DFT results

Within DFT-r2SCAN, Fe₃Mn₂Zr (space group R3m) is found to have a density of 7.27 g/cm³, an energy above competing phases of 70 meV/atom, a cohesive energy of 4.40 eV/atom and a states at Fermi level of 0.54 per eV per atom. Within DFT-HSE06, CsCuGeSe₃ (space group P222₁) is found to have a volume of 27.2 Å³ per atom. Se₅Te (space group P1) was studied in r2SCAN+rVV10, where its bulk modulus equals 16 GPa. NaS₃Y₂ (space group P6₃/mmc) was studied in DFT-r2SCAN, where its density equals 3.68 g/cm³, its energy above competing phases equals 66 meV/atom, its cohesive energy equals 5.15 eV/atom and its states at Fermi level equals 0.33 per eV per atom. GePa (space group C2/m) was studied in DFT-r2SCAN (remark: the magnetic order is undecided), where its largest atomic moment equals 0.52 μB, its magnetisation equals 0.00 T, its size of the spin polarisation at Fermi level equals 0.00 % and its lead of parallel spins over the best other order equals -1 meV per magnetic atom. B₄CaTa (space group P6/mmm) was studied in Ziman's formula (on r2SCAN's electron-phonon coupling, with PBEsol's spin-orbit correction), where its rise of the phonon-limited resistivity with temperature at 300 K equals 0.504 % per K. Within r2SCAN+rVV10, BiSTe₂ (space group Cmcm) is found to have a spin polarisation of the current, negative for the minority spin of 0.00 %, a root-mean-square Fermi velocity of 11.61 10⁵ m/s, a lowest plasma frequency of any direction of 0.68 eV, a resistivity times mean free path of 18.2 10⁻¹⁶ Ω m², a resistivity times mean free path, along the best axis of 11.4 10⁻¹⁶ Ω m² and a plasma frequency along a of 7.06 eV. Within DFT-HSE06, lanthanum selenite (space group P-1) is found to have a theoretical band gap of 5.40 eV.